DFT results

Task: estimate the LDA result for GaIn2P3 (#44) (under uniaxial strain of +0.75% in the [100] direction).
Answer: calculated band gap 0.9 eV

Q: What does PBEsol give for 4H-MnSrO3 (#194) (remark: not the ground state)?
A: The net magnetic moment is 0.6 μB/atom.

Task: estimate the EAM (force field) result for Ti2WAl5 (Pmm2) (+2% biaxial strain in the (001) plane, other dimensions held).
Answer: energy relative to the unstrained cell 5.261 meV/atom and mean in-plane stress, positive in tension 2.260 GPa

Q: What does LDA give for NbFeLiO4 (#74) (under uniaxial strain of -1.2% in the [100] direction)?
A: The largest spin moment on one atom is 3.320 μB, the energy relative to the unstrained cell is 0.517 meV/atom and the uniaxial stress, positive in tension is -1.274 GPa.

Task: estimate the MACE-MPA-0 (machine-learned potential) result for CoAuZn3 (P3m1).
Answer: bulk modulus 96 GPa

Q: What does PBE give for CoNaO2 (#59)?
A: The volume is 11 Å³/atom.

Task: estimate the EAM (force field) result for Al7Cu4Ni2Co2 (#156).
Answer: shear modulus (Hill average) 22.91 GPa, Young's modulus (Hill average) 63.83 GPa, elastic constant C11 141.0 GPa, elastic constant C12 106.9 GPa, elastic constant C13 70.68 GPa and elastic constant C33 129.6 GPa

Task: estimate the SevenNet-l3i5 (machine-learned potential) result for AlInPSb (#115) (uniaxial ε_[100] = -3%, ε⊥ = 0).
Answer: lowest optical phonon at the zone centre (negative if imaginary) 50.20 cm⁻¹

Q: What does SevenNet-l3i5 (machine-learned potential) give for WHfO4 (#7)?
A: The bulk modulus is 213 GPa.

Q: What does PBE give for TiSiC2 (R3m)?
A: The formation energy is -0.1 eV/atom.

Task: estimate the vdW-DF-cx result for PtSnS4 (#10) (under an applied pressure of 4 GPa).
Answer: volume 19 Å³/atom

Task: estimate the PET-OMAD-S+D3(BJ) (machine-learned potential) result for InScY2N4 (#139) ((110) in-plane biaxial strain of -2%).
Answer: volume 13 Å³/atom

Q: What does PBEsol give for In2GaAlN4 (Cm) (-0.75% uniaxial strain along [100])?
A: The hole mass (harmonic mean over directions) is 0.234 m_e, the energy relative to the unstrained cell is 0.689 meV/atom and the uniaxial stress, positive in tension is -2.000 GPa.

Task: estimate the r2SCAN result for Sb2WO6 (#41) ((010) in-plane biaxial strain of +1%).
Answer: hole mass (harmonic mean over directions) 1.862 m_e

Q: What does r2SCAN give for Sn2PbSi (P-4m2) (on the lattice of Sn2GeSi)?
A: The calculated band gap is 0.0 eV.

Task: estimate the PBE result for LiPSe2 (#9) ((100) in-plane biaxial strain of +2.4%).
Answer: longest distance from P to its first shell of neighbours 2.377 Å and strain normal to the (100) plane -0.768 %